Simulation summary

Crystal  Symmetry  System  Functional  Result
Ba2ZrPbO6  Fm-3m  -3% biaxial strain in the (001) plane  r2SCAN+rVV10  mean electron mass 0.37 m_e
LiMg<sub>14</sub>Hf  Amm2  -  PET-OMat-S (machine-learned potential)  volume 22.4 Å³/atom
Fe<sub>3</sub>NiB<sub>2</sub>  Fmm2  -  PBEsol  density of states within about 0.2 eV of the Fermi level 0.732 states/eV per atom; spin polarisation near the Fermi level -17.49 %; largest spin moment on one atom 2.009 μB
SnGe<sub>2</sub>SiO<sub>8</sub>  Pm  uniaxial [010] strain of -1.5%  rigid-ion Morse (force field)  energy relative to the unstrained cell 2.588 meV/atom; uniaxial stress, positive in tension -5.723 GPa